Computed values

We ran transition-state theory on ωB97M-V//r²SCAN+rVV10 on the reaction [C4H10O3Si]H* + HfCl4 → [C4H10O3Si]HfCl3* + HCl at a full inhibitor layer of butyltrihydroxysilane (bound by Si(nBu)(OH)3 + NH2* → SiC4H11O3* + NH3; 3.4 per nm²) on amorphous Si₃N₄, surface groups: 4.3 NH₂/nm² + 4.3 NH/nm² (cell footprint 1.16 nm², gas pressure set to 10 Pa) (remark: not checked against measurements; from a constrained structure, not a true saddle; its edge-sharing tetrahedra may be unusually reactive; one patch of a glass that a learned potential made; the slab has a lower form; the top may be a constrained point on the way into the layer; with estimated vibrations) and found that its activation energy for reaction out of the adsorbed state from the Arrhenius equation at 250 °C is 0.93 eV, its log10 of the rate constant from the adsorbed state in s⁻¹ at 250 °C is 5.4 and its log10 of the reaction probability per impingement at T = 250 °C is -0.4. We ran r²SCAN ΔSCF on an In atom (with a share of the trapped electrons; neighbours O at 2.20, 2.21 and 2.23 Å; H at 2.44 Å; nearest metal In at 2.96 Å; 1.91 Å from the defect) at an O vacancy holding one H (charge -1; as H on metal; the missing O was bonded to 4 In; nearest metals In at 1.9 Å, In at 2.2 Å, In at 2.3 Å, In at 2.7 Å and Zn at 2.9 Å) in amorphous In-Zn oxide (In:Zn = 1:2) (remark: not checked against measurements; a learned potential made the glass; it may ionize in a larger cell; metals trap two of the electrons, and in HSE06 such forms are almost never as stable as charge +1; without the cell's charged background, about 0.2 eV higher per unit of positive charge) and found that its core-electron binding energy shift ΔCEBE of In 3d from the In mean in the defect-free film is -0.37 eV. We ran r²SCAN + Landauer transport on the Σ19 (116)[1-10] symmetric tilt grain boundary in bcc V (remark: this method missed its lab check; may be that of a magnetically ordered state, which other functionals don't give; may not be converged; its magnetic state is unsure) and found that its AR_↑ is 3.12 fΩ m² and its spin-down channel area-specific resistance is 3.50 fΩ m². We ran rev-vdW-DF2//r²SCAN+rVV10 on the etch step (*Si)2(*SiI)SiI + I(g) → (*Si)2SiI2 + *SiI• (I• breaking the Si-Si dimer bond) on Si(100)-(2×1) surface with every surface dimer terminated by one I per atom (1.18 nm² supercell) (remark: r2SCAN+rVV10 missed its lab check on barriers; a higher saddle may lie on the way; includes the strain of a crowded layer; semilocal DFT tends to lower or remove radicals' barriers; the saddle may be that of another motion) and found that its activation energy Ea, referenced to the adsorbed state is 1.47 eV. We ran r²SCAN+rVV10 on F₂ on TiN(111) covered by a full layer of O at the positions the next N atoms would take (coverage 1.08 per nm², reacted: split into 2 × F (on Ti), 1 F-F bond opened) (remark: not checked against measurements; an idealized termination; other products may be lower) and found that its reactive chemisorption energy, gas-phase reference (negative = exothermic) is -8.43 eV. When an In atom (neighbours O at 2.08, 2.11, 2.12, 2.13 and 2.20 Å; nearest metal Zn at 3.06 Å; 3.22 Å from the defect) at an O vacancy (charge +1; the missing O was bonded to 1 In and 2 Ga; nearest metals Ga at 1.9 Å, In at 2.6 Å, Ga at 2.8 Å, In at 3.2 Å and Ga at 3.5 Å) in amorphous In-Ga-Zn-O (In:Ga:Zn = 2:3:1) is calculated with r²SCAN (remark: a learned potential made the glass; it may ionize in a larger cell; this form is never the stable one in HSE06), the spin-up minus spin-down s-electron count in the atomic PAW sphere is 0.005 electrons, the np↑ − np↓ within the atomic PAW sphere is 0.000 electrons and the d-projected spin population within the atomic PAW sphere is 0.000 electrons. We ran HSE on an N vacancy with added O near the interface of Al2O3 on GaN(0001) (1.5 Å deep in GaN, interface 1, Ga-face (0001) GaN/Al₂O₃) (remark: one site in one model; not checked against measurements) and found that its Eb(O) at constant q = 0 (vs. free O atom, Eb > 0 means bound) is 6.94 eV and its Eb(O) at constant q = -1 (vs. free O atom, Eb > 0 means bound) is 6.82 eV. We ran HSE06 ΔSCF on r²SCAN geometries on an In atom (with a share of the trapped electrons; neighbours O at 2.22, 2.23 and 2.26 Å; H at 1.82 Å; nearest metal In at 2.84 Å; 1.82 Å from the defect) at an O vacancy holding one H (charge -1; as H on metal; the missing O was bonded to 4 In; nearest metals In at 1.9 Å, In at 2.0 Å, In at 2.5 Å, In at 2.7 Å and Ga at 3.6 Å) in a-InGaZnO₄ at a low density of 5.53 g/cm³ (remark: not checked against measurements; a learned potential made the glass; metals trap two of the electrons, and in HSE06 such forms are almost never as stable as charge +1; includes a lasting rearrangement of the glass; without the cell's charged background, about 0.2 eV higher per unit of positive charge) and found that its core-electron binding energy shift ΔCEBE of In 3d from the In mean in the defect-free film is -0.28 eV. When the etch reaction YF3(s) + TMEDA(g) → YF3(TMEDA)(g) (TMEDA = tetramethylethylenediamine) of bulk YF3 [Pnma] is calculated with rev-vdW-DF2//r²SCAN+rVV10 (remark: only r2SCAN+rVV10 has a lab check's verdict), the total reaction energy per atom removed is 1.98 eV. When oxygen vacancy in amorphous In–Zn–O (In:Zn = 5:1) (realization no. 2 of the 174-atom cell) is calculated with HSE (remark: a learned potential made the glass; not checked against measurements), the long-range Em from the lowest-energy site in the +2 charge state is 0.92 eV. When WF₆ adsorbed on freestanding monolayer h-BN (adsorbed as the whole molecule, 0.74 per square nanometre) is calculated with r²SCAN+rVV10 (remark: not checked against measurements), the electronic adsorption energy ΔE_ads, exothermic negative is -0.28 eV. When an F atom (in F4S; bonded to S, and to Co of the surface) of reacted SF6 (split into F4S (on Co) and 2 × F (on Co)) on bare Co(0001) (coverage 1.19 per nm²) is calculated with r²SCAN on r²SCAN+rVV10 geometries (remark: other products may be lower), the atoms-in-molecules (AIM) charge on F in the ground state is -0.65 e, the Bader charge of F with the core hole (hole charge included) is -0.02 e and the adsorbate Bader electron gain in the core-hole state (overstates charge transfer) is 0.50.